Simulation summary

| formula | case | functional | remark | E_B(B 1s) − E_B(B 1s of B bonded to 3 Cl in gas-phase BCl3) [eV] |
|---|---|---|---|---|
| amorphous SiO2 with 4.1 OH per nm² | B atom (in BHO; bonded to O, and to 2 O of the surface) of the adsorbed product of the step O-H* + O-B(OH)2* → (O)2B(OH)* + H2O (earlier: BCl3 binds at O-H and loses Cl as HCl, then H2O replaces the grafted group's Cl with OH, releasing HCl (twice)), coverage 0.69 per nm² | PBEsol ΔSCF on r2SCAN+rVV10 geometries | not checked against measurements; one small patch, and a learned potential made the glass; the surface is metastable, as it has a lower form; the product may have lower forms | -0.88 |
| unpassivated germanium (100) in the p(2×2) tilted-dimer structure | B atom (bonded to 3 Cl, and to Ge of the surface) of intact adsorbed BCl3, 0.78 nm⁻² coverage | HSE06 ΔSCF on r2SCAN+rVV10 geometries | not checked against measurements; partly dissociated, with a bond stretched by over 18%; at best metastable, as a reacted form is lower; less sure, as electrons probably drifted into a level that the hole pulls down | -3.86 |